the reaction Zr(MeCp)2* + H* → Zr(MeCp)* + MeCpH* on Si-terminated ZrSi2(021) (axes c < a < b) (MeCpH: 1-methylcyclopentadiene) was studied in RPBE//rev-vdW-DF2 (remark: this method puts whole depositions too far uphill), where its reaction energy (each species adsorbed separately) equals -0.01 eV.
The reaction Si-Si + HBr → Si-Br + H-Si of one molecule with one Si-Si bond in hydrogenated amorphous silicon, with 10% H (modelled as H12Si108) (at one 2.29 Å bond picked as typical, with the attacked Si bonded to 1 H and 3 Si, and the leaving Si to 4 Si at angles of 103°, 113° and 123° to the bond) was studied in PBE0-D3(BJ) on r2SCAN+rVV10 geometries (remark: a learned potential made the glass), where its calculated gap of the cell at Γ (before the molecule comes) equals 2.23 eV and its calculated gap of the cell at Γ (with the molecule beside it, before it reacts) equals 2.18 eV.
Within DFT (r2SCAN), a Ga atom (bonded to 4 O; 3.54 Å from the defect) at an O vacancy holding one H (charge +1; as H on metal; the missing O was bonded to 2 Ga and 1 Zn; nearest metals Ga at 1.7 Å, Ga at 2.2 Å, Zn at 2.7 Å, Ga at 2.9 Å and Ga at 3.5 Å) in amorphous phase of In-Ga-Zn-O with 1:4:1 cation stoichiometry (remark: such values missed their lab check; a learned potential made the glass; the sign means little, as η is near 1) is found to have a quadrupole coupling C_Q of ⁷¹Ga of 17.2 MHz and a field-gradient asymmetry η of 0.97.
the gas-phase dissociative ionization e⁻ + AsH(NEt2)2 → As(NEt2)2 + H⁺ + 2 e⁻ was studied in r2SCAN-D4//ωB97X-D3(BJ) (remark: not checked against measurements), where its thermochemical threshold energy at 0 K equals 16.30 eV.
Within HSE06 ΔSCF on r2SCAN geometries, an O atom (neighbours Ga at 1.89 Å (which has 4 O), Ga at 1.95 Å (5 O), In at 2.11 Å (6 O)) in amorphous In-Ga oxide (In:Ga = 2:1) (defect-free, quenched sample 8) (remark: not checked against measurements; a learned potential made the glass) is found to have a core-level O 1s binding-energy shift (relative to its element's mean in the defect-free film) of 0.40 eV.
Within HSE06 on r2SCAN geometries, an O atom (bonded to 2 In, 1 Ga and 1 Zn at 1.85 to 2.35 Å) in amorphous phase of In-Ga-Zn-O with 2:1:3 cation stoichiometry (quenched structure 4, no defects) (remark: such values missed their lab check; a learned potential made the glass) is found to have a quadrupole coupling C_Q of ¹⁷O of 3.15 MHz.
An O atom (bonded to 3 Ga; 3.08 Å from the defect) at interstitial H (charge -1; as H on metal; nearest metals Ga at 1.6 Å, Ga at 2.1 Å, Ga at 2.5 Å, Ga at 3.0 Å and Ga at 3.7 Å) in a-Ga-Zn-O (cation ratio Ga:Zn = 5:1) was studied in DFT (r2SCAN) (remark: not checked against measurements; a learned potential made the glass; usually not the lowest form at this charge; includes a lasting rearrangement of the glass; without the cell's charged background, about 0.2 eV higher per unit of positive charge; with the core hole its sign may differ), where its initial-state O 1s binding-energy shift (relative to its element's mean in the defect-free film) equals 0.29 eV and its initial-state O 1s binding-energy shift (relative to the same atom without the defect) equals -0.11 eV.
Within ωB97M-V//r2SCAN+rVV10, the reaction La(CF3COO)3* → La vacancy + La(CF3COO)3(g) at a top La atom (originally bonded to 9 F) on LaF3(0001) (1.33 nm² cell) (remark: not checked against measurements) is found to have a desorption energy of the etch product of 7.17 eV.
Within optB88-vdW//rev-vdW-DF2, the splitting of surface-bound SiH3CH3 into adsorbed SiH2CH3 and one hydrogen adatom on the silicon-terminated (112) face of tetragonal WSi2 precovered with 18.5 tungsten atoms per square nanometer (1.24 nm² surface supercell) (remark: the same calculation in rev-vdW-DF2 missed its lab check on clean surfaces' barriers; the barrier may be far too high, as the path may not begin at the reactant's lowest pose; the layer is metastable; the barrier may be far too high, as the top wasn't joined to the reactant; no saddle, as the path falls straight to the products) is found to have an energy of the proposed path's top relative to the gas-phase reactant of -2.22 eV.
Al on Hf's site next to Ti on Hf's site in HfO2 (Pca21) (in its lowest form at each charge) was studied in DFT (r2SCAN) (remark: the pair may not be bound; the supercell may bias an open shell's anisotropy; not checked against measurements), where its slope of the formation energy with tensile biaxial strain in the (001) plane (charge -2, Fermi level at the valence band top) equals -25 meV/% and its slope of the formation energy with tensile strain under uniaxial stress along [100] (charge -2, Fermi level at the valence band top) equals -21 meV/%.
an isolated Sn adatom on the bare GaN(10-10) surface was studied in transition-state theory on HSE06//r2SCAN+rVV10 with r2SCAN+rVV10's prefactor (remark: the same calculation in r2SCAN+rVV10 missed its lab check on barriers; assumes that the spin changes freely along the path), where its rate per path of hopping in the easiest direction (25 °C) equals 1300 s⁻¹, its rate per path of hopping in the easiest direction (100 °C) equals 92000 s⁻¹, its rate per path of hopping in the easiest direction (250 °C) equals 1.2e+07 s⁻¹ and its rate per path of hopping in the easiest direction (400 °C) equals 1.8e+08 s⁻¹.
Within r2SCAN molecular dynamics, the recoil ejection of TiO from the surface of TiN(100) with each replaced N exchanged for 2 O, 5.6 per nm², starting from the bare surface (kick along the outward normal to the group TiO as a whole with ligands that it shared with its neighbours, which has 1 Ti-N, 3 Ti-O and 1 O-Ti bonds to the surface and whose Ti is outermost, 0.71 nm² cell at 0 K, one trajectory after a recoil of 13.4 eV) is found to have a rise of the TiO (at 92.98 fs) of 3.53 Å and a rise of the TiO (at 124.52 fs) of 4.02 Å.